| crystal | symmetry | system | method | remark | surface energy [J m⁻²] |
|---|---|---|---|---|---|
| (001)-oriented Ge4Ir2Ni surface | No. 12 | 11.1 Å slab | r²SCAN | - | 1.42 |
| (101)-oriented Si4VW surface | No. 123 | 8.8 Å slab | LDA | doubtful: it includes the strain energy of another functional's geometry | 2.60 |
| (110)-oriented CoRuSc2 surface | No. 225 | 4.4 Å slab | PBEsol+SOC | doubtful: it includes the strain energy of another functional's geometry | 1.91 |
| (11-20)-oriented Mo3TaTi2 surface | No. 156 | 4.5 Å slab | HSEsol | doubtful: it includes the strain energy of another functional's geometry | 2.86 |
| (010)-oriented Au3GeSb surface | No. 2 | 18.7 Å slab | PBEsol | - | 0.48 |
| (010)-oriented CeO4Sr2 surface | No. 55 | 10.3 Å slab | PBEsol | - | 0.88 |
| (010)-oriented Ru6Si5Ti surface | No. 65 | 12.4 Å slab | PBEsol | - | 1.86 |
| (001)-oriented AuBr4Cs5 surface | No. 139 | 18.0 Å slab | PBEsol | - | 0.09 |